Calculated properties

Crystal  System  Method  Remark  Change in the ideal tensile strength from the clean boundary's [%]
fcc Cu Σ5(310)[001] symmetric tilt grain boundary with substitutional Ru  boundary decorated with one Ru atom per 0.20 nm², elongated along its normal at 0 K with the cross-section held fixed, bicrystal cell of 40 sites, smallest width 3.6 Å, interboundary distance 12 Å  PBEsol  not checked against measurements  16.1